Simulation summary

Within HSE06 on r2SCAN geometries, an O atom (bonded to 2 In and 2 Zn; 3.67 Å from the defect) at an O vacancy holding one H (charge -1; as H on metal; the missing O was bonded to 3 In; nearest metals In at 1.6 Å, In at 2.1 Å, In at 2.2 Å, Ga at 2.9 Å and Ga at 3.5 Å) in a-InGaZnO4 model prepared by cooling at 3 K/ps (remark: such values missed their lab check; a learned potential made the glass; metals trap two of the electrons, and in HSE06 such forms are almost never as stable as charge +1; the sign means little, as η is near 1) is found to have a quadrupole coupling C_Q of ¹⁷O of 1.75 MHz.